Computed values

| crystal | symmetry | case | theory | remark | γ$_{surf}$ [J m⁻²] |
|---|---|---|---|---|---|
| BaFe$_2$S$_4$(100) surface | I4/m | thickness t = 10.9 Å | r2SCAN+rVV10 | doubtful: it includes the strain energy of another functional's geometry | 0.46 |